Q: What does r²SCAN give for La2YScO6 (P-6m2)?
A: The average volume per atom is 20 A^3/atom.

Q: What does HSE give for BaSrMg4Cu4 (Cmmm)?
A: The formation energy from the elements is -0.1 eV/atom.

Task: estimate the LDA result for Cu2ZnZrSe4 (I-42m) (under +1.5% shear between [001] and [100]).
Answer: ΔE vs. the undeformed cell 0.173 meV per atom and shear stress σs 0.167 GPa

Task: estimate the HSE result for SrCuAg (P-6m2) (remark: doubtful: it includes the strain energy of another functional's geometry).
Answer: formation energy from the elements -0.1 eV/atom

Task: estimate the r²SCAN result for NaCuC2 (P4/mmm) (+2% (110) biaxial strain).
Answer: lowest q = 0 optical phonon frequency ν_opt (minus sign if imaginary) 98.04 cm⁻¹

Task: estimate the r2SCAN+SOC result for CrMo3Ru2 (R-3m) ((11-20) in-plane biaxial strain of +2.4%, no out-of-plane cell relaxation).
Answer: ΔE vs. the undeformed cell 29.87 meV per atom and ⟨σ∥⟩ (tension positive) 12.79 GPa

Task: estimate the HSE06+D3 result for Zn2OCl2 (P-3m1).
Answer: mass per unit volume 4.469 g/cm^3, average nearest-neighbor distance ⟨dNN⟩ 2.303 Å, a 3.313 Å, unit-cell edge length c 8.510 Å and mean bond length between the O site and its 6 nearest neighbours 2.244 Å

Task: estimate the r²SCAN result for HgAl2SnBr4 (C2/m).
Answer: D(E) averaged from about 0.4 eV below to about 0.4 eV above EF 0.155 states/eV per atom